Calculations on the (001) surface of tetragonal Mg2Cr8Ir4Pd9Ag (space group P4/mmm, No. 123) with the study of adsorption in HSE06 (starting from r2SCAN's structures) yield a hybrid-DFT (HSE06) adsorption energy for *O of 0.52 eV.

Calculations on orthorhombic Pt3GaGe5 (space group Pmn21, No. 31) with DFT (r2SCAN) yield a B0 of 118 GPa.

Calculations on Y3Co (space group Pnma) with DFT (r2SCAN) yield a magnetic moment per atom of 0.00 Bohr magnetons per atom.

With DFT (r2SCAN), we obtain for Hf10CoSb5 (space group I422) a density ρ of 12.24 g cm⁻³, a formation energy ΔEcp relative to the most competing phases of 11 meV/atom, an E_coh of 5.60 eV atom⁻¹ and an electronic DOS g(EF) of 0.44 per eV per atom.

Calculations on tetragonal CsNa2Th4Mg6P6N4F (space group I4/mmm, No. 139) with DFT (r2SCAN) yield a B0 of 62 GPa.

With DFT (r2SCAN), we obtain for tetragonal Co2Pt3 (space group I4/mmm, No. 139) a site magnetic moment (max.) of 2.24 μB, a μ_0M_s of 0.89 T, a modulus of the electron spin polarization P(EF) of 53 % and an energy gain of the FM state over the most stable alternative spin configuration of 15 meV per magnetic atom.

With RPBE, we obtain for the (311) surface of HfSn2 (space group Fddd) a RPBE adsorption energy of H of -0.23 eV.

Calculations on γ-Ca2GeO4 with DD-r2SCANH with spin-orbit coupling yield a calculated bandgap energy of 7.23 eV.

With r2SCAN, against HSE06's band edges, we obtain for interstitial Cu in TiGe3O8 (space group P21/c) a donor energy level below the bottom of the conduction band of 0.52 eV and a depth of the deepest CTL from the closest band edge of 1.39 eV.

Calculations on Be4Si4SbAs7 (space group P1) with hybrid DFT (HSE06) yield a magnetic moment per atom of 0.00 Bohr magnetons per atom.

Calculations on TaW2MoTcO15 (space group R3c) with DFT (r2SCAN) yield a formation enthalpy of -2.13 eV atom⁻¹.

With DFT (r2SCAN), we obtain for rhombohedral TlCd3TiTa3O14 (space group R-3m, No. 166) an electronic contribution to the dielectric constant from r2SCAN of 5.53.

Calculations on monoclinic MgMo2O7 (space group P21/c, No. 14) with hybrid DFT (HSE06) yield a calculated direct gap Eg^dir of 5.31 eV, a calculated E_gap with SO coupling of 5.31 eV, a density ρ of 3.35 g cm⁻³ and a formation energy ΔEcp relative to the most competing phases of 8 meV/atom.

Calculations on monoclinic CeTi7O16 (space group Cm, No. 8) with DFT (r2SCAN) yield a density ρ of 4.19 g cm⁻³, a formation energy ΔEcp relative to the most competing phases of 43 meV/atom and an E_coh of 6.76 eV atom⁻¹.

With r2SCAN+U, we obtain for orthorhombic SrCa2N2 (space group Pbcn, No. 60) a shear modulus μ of 36 GPa and an elastic modulus of 91 GPa.

With DFT (r2SCAN), we obtain for rhombohedral Nb4C3 (space group R-3m, No. 166) (no spin) a formation enthalpy of -0.65 eV atom⁻¹.

With RPBE, we obtain for the (111) surface of cubic NiSi2 (space group Fm-3m, No. 225) a RPBE adsorption energy of O of 0.39 eV, a RPBE adsorption energy of CO of 0.01 eV and a RPBE-calculated ΔE_ads(O) − ΔE_ads(CO) of 0.38 eV.

Calculations on rhombohedral Sc2AsP (space group R-3m, No. 166) with DFT (r2SCAN) yield a magnetic moment per atom of 0.00 Bohr magnetons per atom.

Calculations on orthorhombic Al4CO4 (space group Cmc21, No. 36) with hybrid DFT (HSE06) yield a calculated bandgap energy of 5.20 eV.

Calculations on Ga3Ge2As3 (space group I213) with r2SCAN+rVV10 yield a shear modulus μ of 47 GPa and an elastic modulus of 115 GPa.

Calculations on a neutral Se vacancy in BaCdSe2 (space group Pnma) with r2SCAN+rVV10 yield a vacancy-induced change in total magnetic moment of 0.00 μB.

With HSEsol, we obtain for monoclinic AgPb2Nb3O10 (space group Cm, No. 8) a formation enthalpy of -2.16 eV atom⁻¹.

With DFT (r2SCAN), we obtain for hexagonal Tl2TiF6 (space group P63mc, No. 186) a B0 of 27 GPa.

Calculations on monoclinic Ba8IrV15O40(SeO3)8 (space group Pm, No. 6) with hybrid DFT (HSE06) yield a calculated E_gap with SO coupling of 1.85 eV.